Computed values

BLaNNi (P4/nmm) by WC → D(E) averaged from about 0.2 eV below to about 0.2 eV above E_F 0.424 states/eV per atom
Al5Rh2 (P63/mmc), W_Rh (12-fold site), 1-in-8 replacement by DFT-PBEsol → D(E) averaged from about 0.4 eV below to about 0.4 eV above E_F 0.312 states/eV per atom
Mg3MoN4(100) (C2/m), film 9.0 angstroms in thickness by DFT-PBEsol → ionization potential 4.87 eV
Al6As6BiGaInSb (Cm) by DFT-r2SCAN → atomic volume 25.4 A^3/atom
AuGa7La2 (P-4m2), Ag_Au, 1-in-4 replacement by PET-OMAD-S (machine-learned potential) → ΔE_sub 0.59 eV
Ca3AuSn3Ge2 (P-62m), (10-10) surface, 19.6 Å film by DFT-HSE06 → E_vac − E_F 3.06 eV
NiC4N2H8O4 (C2/m), freestanding sheet, 1L by PBEsol+U+SOC → net magnetic moment μ 0.11 μB/atom
Pd2PtZn3Zr3(10-10) (P-62m), film 6.2 angstroms in thickness by DFT-r2SCAN → D(E) averaged from about 0.2 eV below to about 0.2 eV above E_F 0.956 states/eV per atom
AuPSr (I-4m2) by r2SCAN+D3(BJ)-ATM → D(E) averaged from about 0.4 eV below to about 0.4 eV above E_F 0.177 states/eV per atom
Ti5Al2C3 (R-3m) by DFT-PBEsol → D(E) averaged from about 0.4 eV below to about 0.4 eV above E_F 0.347 states/eV per atom
CoIr3Ru3(11-20) (R3m), film 4.0 angstroms in thickness by DFT-PBEsol → net magnetic moment μ 0.20 μB/atom
Li3Tl2Br5 (C2/m), (010) surface, 8.3 Å film by DFT-HSE06 → EA 2.38 eV
Au3BiIn2 (Cmcm) by DFT-PBEsol → lattice parameter along the a axis 12.96 Å, length of lattice vector b 7.668 Å, c lattice constant 5.549 Å, mass density 12.40 g/cm3, mean nearest-neighbour distance 2.816 Å, minimum interatomic distance 2.774 Å
ordered Ga0.25Al0.75Sb (I-42m), Sn_Sb, 1-in-20 replacement by DFT (LDA) (remark: doubtful: it includes the strain energy of another functional's geometry) → ΔE_sub 0.98 eV
Au2InSb(100) (Pmmn), film 8.8 angstroms in thickness by DFT-PBEsol → mean nearest-neighbour distance 2.753 Å, height difference between the highest and lowest nuclei in the film 6.608 Å, minimum interatomic distance 2.698 Å
Y2C3N6 (C2/m, no. 12), Mn-on-Y substitution, 25% Mn doping by LDA+U → total magnetic moment per cell 4 μB, highest spin moment of any atom 3.708 μB
Rh4Sc(110) (I4/m), film 12.9 angstroms in thickness by SCAN+rVV10 → E_vac − E_F 4.80 eV
L12 Rh3V(111), film 8.7 angstroms in thickness by MVS → D(E) averaged from about 0.2 eV below to about 0.2 eV above E_F 1.136 states/eV per atom
AlW(001) (Fd-3m), film 10.9 angstroms in thickness by DFT (LDA) (remark: doubtful: it includes the strain energy of another functional's geometry) → surface formation energy 2.95 J/m^2
KCl3 (P-1), S substituting for Cl (4-fold site), 1 in 24 by DFT (LDA) → total magnetic moment per cell 1 μB, highest spin moment of any atom 0.729 μB
Ni4Au3 (I4/mmm), (100) surface, 4.1 Å film by DFT-HSE06 (remark: doubtful: the run may have ended in a false, metastable or unconverged electronic or spin state) → E_vac − E_F 4.27 eV
Ca4MgSr, (110)-oriented film, thickness t ≈ 8 Å (ordered-cell indices), Cd substitution at the outermost Ca sites by AM05 → computed bandgap 0.00 eV
Al7Co2Fe2(100) (C2/m), film 8.9 angstroms in thickness by DFT-HSE06 → E_vac − E_F 4.01 eV
W3Ta2NbPt6 (C2/m) by PET-OMat-S (machine-learned potential) → transverse elastic wave velocity in the polycrystal 2.595 km/s, Debye temperature Θ_D from the average sound velocity 341.9 K